According to HSE06, the (110) surface of Sn3Te (P4/mmm) (9.2 Å film) has an E_vac − EF of 3.9 eV.
According to PBEsol, a Cl-on-S substitution in a sheet of TiSSe (1 in 12) (remark: doubtful) has an E_vac − EF of 5.4 eV.
At the PBEsol level, a (100)-oriented ZrNi2Cu surface (I4/mmm, tetragonal) (5.7 Å film) shows an E_vac − EF of 4.1 eV.
At the HSE06 level, a (110)-oriented TiAu2Cu surface (P4/mmm, tetragonal) (8.4 Å film) shows an E_vac − EF of 4.5 eV.
According to r2SCAN, a (110)-oriented Ga2GeBi surface (I-42d, tetragonal) (10.6 Å film) has an E_vac − EF of 4.5 eV.
At the HSE06 level, a (10-11)-oriented WRh3 surface (P6_3/mmc, hexagonal) (12.7 Å film) shows an E_vac − EF of 4.6 eV.
At the PBEsol+D3(BJ) level, a (100)-oriented In3BiSe surface (P2_1/m, monoclinic) (6.5 Å film) shows an E_vac − EF of 4.1 eV.
At the r2SCAN level, the (100) surface of ZrTiPd (I4mm) (7.9 Å film) shows an E_vac − EF of 3.7 eV.
According to LDA, a (100)-oriented Hf2Au3 surface (P4/nmm, tetragonal) (8.8 Å film) has an E_vac − EF of 4.3 eV.
According to r2SCAN, a (101)-oriented Cu2PSe4 surface (I-42m, tetragonal) (4.8 Å film) has an E_vac − EF of 5.6 eV.
According to LDA, a slab cut parallel to the (010) plane of ZrTaC2 (about 9 Å thick, with W for the outermost Ta) has an E_vac − EF of 3.9 eV.
According to LDA, a (11-20)-oriented InSnSb surface (P6_3mc, hexagonal) (6.4 Å film) has an E_vac − EF of 4.2 eV.
According to HSE06, a (010)-oriented CaMgCu surface (P2_1/c, monoclinic) (8.5 Å film) has an E_vac − EF of 3.1 eV.
According to HSE06, a (100)-oriented NbWMo2 surface (Immm, orthorhombic) (7.9 Å film) has an E_vac − EF of 3.9 eV.
At the r2SCAN level, a (11-20)-oriented YScO2 surface (R-3m, rhombohedral) (10.6 Å film) shows an E_vac − EF of 2.5 eV.
According to PBEsol, a (001) film of Hf4VC5 (about 11 Å thick ({100} on the underlying cubic axes), with Si for the outermost C) has an E_vac − EF of 4.3 eV.